Within r2SCAN, the (111) facet of NbSn3 [P4_2/mnm] (remark: on (111), with the saddle 0.01 eV below the gas) is found to have a r2SCAN NH3(g) dissociative chemisorption barrier of 0.00 eV.
Sm6Ge2RuS14 [P2_1] was studied in HSE06 (remark: 4f levels left out), where its computed E_g equals 2.23 eV.